Computed values

TiLi₂Cs₂S₄ [P4₂/mcm, no. 132]
functional: r2SCAN+rVV10 shifted to the HSE06 gap
RI at 589 nm (polarization ⊥ c): 2.12
nc(589 nm): 2.10